When MgAg2I4 [I-42m] is calculated with HSE06, the E_form is -0.81 eV/atom.
When Mg2AlGaS5 [C2/m] is calculated with rev-vdW-DF2, the E_form is -1.28 eV/atom.
When a 2D sheet of Ti2Sn3S6Se4 [C2/m] (1 layer) is calculated with rVV10, the E_form is -0.63 eV/atom.
When Hf2SeS3 [Pm] is calculated with rVV10, the E_form is -1.59 eV/atom.
We ran HSE06 on ordered InP0.75As0.25 [I2_12_12_1] (remark: doubtful: it includes the strain energy of another functional's geometry) and found that its E_form is -0.34 eV/atom.
When Zr2Pt2AlBi [I-42d] is calculated with PET-OMat-S+D3(BJ) (machine-learned potential), the E_form is -0.87 eV/atom.
We ran rev-vdW-DF2 on CaPt2GaSi [P4/nmm] (remark: doubtful: it includes the strain energy of another functional's geometry) and found that its E_form is -0.89 eV/atom.
When Ir2Cu3 [R-3m] is calculated with LDA (remark: doubtful: it includes the strain energy of another functional's geometry), the E_form is 0.10 eV/atom.
When La4Y4Sc [I4/mmm] is calculated with r2SCAN+SOC (remark: doubtful: it includes the strain energy of another functional's geometry), the E_form is 0.05 eV/atom.
When Ta3Nb2Au [Cmmm] is calculated with r2SCAN+SOC, the E_form is -0.08 eV/atom.
When Sr2CaBN3 [P4/mmm] is calculated with PET-OMat-S (machine-learned potential), the E_form is -1.02 eV/atom.
When Sn3AsTe2 [C2/m] is calculated with HSE06 (remark: doubtful: it includes the strain energy of another functional's geometry), the E_form is -0.14 eV/atom.
We ran r2SCAN on MgLaCuGa2 [I-4m2] and found that its E_form is -0.46 eV/atom.
When HfTiS2Se2 [Pm] is calculated with rMS-RPBEl (remark: doubtful: it includes the strain energy of another functional's geometry), the E_form is -1.25 eV/atom.
We ran r2SCAN on Y3Zn2Al3 [Cmcm] and found that its E_form is -0.51 eV/atom.
When LiLa2O3H [Immm] is calculated with BLYP (remark: doubtful: it includes the strain energy of another functional's geometry), the E_form is -2.68 eV/atom.